With GFN1-xTB (tight binding), we obtain for Sn3Ge7Si2 [Cm] (under biaxial strain of -1% in the (010) plane) a strain energy of 1.760 meV atom⁻¹ and a mean biaxial stress (tension positive) of -0.985 GPa. Experiment gives MnNi3 (Cu3Au type, Pm-3m) a saturation moment per atom of 1.1 μB (0 K, ordered state). Calculations on MnNi3 [I4/mmm] with r2SCAN meta-GGA yield a magnetic moment per atom of 1.40 μ_B/atom.